Co₃Mn₄Ru (space group No. 47), Zn_Co (site 1 of 2), substituted fraction x = 1/12; PET-OMat-S (machine-learned potential); substitution energy: 0.23 eV
Ga4S3Te3 (space group Cm); HSE06+D3(BJ); density of states within about 0.2 eV of the Fermi level: 0.162 states/eV per atom
AgCdGaSe₃ (space group No. 9); r²SCAN; formation energy: -0.59 eV/atom
LaPt2Ag3 (space group P6/mmm), neutral La vacancy, 36-atom cell; HSE06; density of states within about 0.4 eV of the Fermi level: 0.270 states/eV per atom